Computed values

At the r2SCAN+SOC level, Li substituting for Cu in Ca4Cu in P-1 (1 in 6) shows an electronic density of states near the Fermi level (within about 0.4 eV) of 0.919 states/eV per atom.

At the DFT-HSE06 level, a Cd-for-In substitution in Cu₂InNi in P4/mmm (1 of 8 replaced) shows a substitution energy of 0.42 eV.

According to DFT-PBEsol, the (001) surface of BaPdGa in P213 (10.2 Å film) has a WF of 2.45 eV.

According to AM05, a neutral S antisite on the Ge site (site 1 of 4) in ordered Sn₀.₂Ge₀.₈S₀.₄Te₀.₆ in Cm (30 atoms/cell) has a calculated energy of the lowest unoccupied state relative to the highest occupied state of 0.000 eV.